RhAuIn4, (101) film, ≈7-Å-thick layer, film plane {111} in the underlying cubic frame by DFT (r2SCAN) (remark: doubtful) → near-Fermi-level density of states (DOS, window half-width ≈ 0.2 eV) 0.477 states/eV per atom